DFT results

Q: What does HSE06 on r2SCAN+rVV10 geometries give for a rhombohedral-stacked WSe2 bilayer in the AbA BcB configuration (strain: +4% biaxial, stacking order: bottom → top, anions: uppercase) (remark: not checked against measurements)?
A: The theoretical band gap is 1.03 eV.

Q: What does r2SCAN on HSE06 geometries give for interstitial C next to interstitial F in diamond cubic Si [Fd-3m] (charge 0, spin 1/2, about Cs symmetry, nucleus: Si with 4 Si at 2.32 to 2.36 Å, 3.29 Å from the atom with the most spin, mean of 2 alike) (remark: sensitive to the k-mesh)?
A: The net spin on the atom (in its Voronoi cell) is 0.034 electrons.